Simulation summary

formula & space group & case & method & result \\
\hline
CoAlB3O7(OH) & P21/m & - & r²SCAN & bulk elastic modulus 234 GPa \\
AlMo$_{2}$(BO$_{3}$)$_{3}$ & C2/c, #15 & - & r²SCAN+U & shear elastic modulus 96 GPa; Young modulus 248 GPa \\
Co$_{3}$Ge & Fm$\bar{3}$m, #225 & - & r²SCAN & magnetic moment 1.1 μB per atom \\
NdCoAsO & P4/nmm, #129 & - & r²SCAN & E$_{f}$ -1.9 eV/atom \\
Mn$_{2}$Rh$_{2}$S$_{5}$ & C2/c, #15 & - & r²SCAN+rVV10 & E$_{f}$ -0.8 eV/atom \\
Mn$_{2}$VGa & Fm$\bar{3}$m, #225 & - & r²SCAN & theoretical density 6.91 g cm⁻³; formation energy with respect to competing phases -42 meV atom⁻¹; E$_{coh}$ per atom 3.80 eV/atom; N(E$_{F}$) 0.49 per eV per atom \\
AlTiN$_{2}$ & R$\bar{3}$m, #166 & - & r²SCAN & bulk elastic modulus 281 GPa \\
NiSiO$_{3}$ & P$\bar{6}$2m, #189 & no spin & r²SCAN+U+rVV10 & E$_{f}$ -2.1 eV/atom \\
Zr2AgB3 & P-3m1 & (0001) surface & r²SCAN & γ$_{surf}$ 0.8 J/m^2 \\
K$_{8}$Ag$_{2}$MoS$_{8}$ & C2, #5 & (11$\bar{2}$) surface plane & r²SCAN & γ$_{surf}$ 0.2 J/m^2 \\
LiPbNdIrO$_{6}$ & Pc, #7 & - & r²SCAN & bulk elastic modulus 100 GPa \\
MnCoNi$_{2}$Si$_{2}$ & P$\bar{3}$m1, #164 & - & r²SCAN & bulk elastic modulus 184 GPa \\